Q: What does PBEsol give for a (110)-oriented surface of β-cristobalite silica in #122 (d_slab = 10.6 Å)?
A: The surface energy σ is 2.0 J/m^2.
In the lab, SiO2 (phase not stated) shows a mean surface energy of 0.287 J/m².

Task: estimate the PBE result for the (11-20) surface of TiAs in P63/mmc (5.5 Å film).
Answer: nearest-neighbor distance averaged over all atoms 2.468 Å, film thickness (nucleus to nucleus) 4.073 Å and shortest interatomic distance 2.425 Å